crystal & space group & system & functional & specific surface energy [J m⁻²] \\
\hline
SnS (tin sulfide) & Pnma & (010) surface, 6.0 Å thick & GGA-PBEsol & 0.49 \\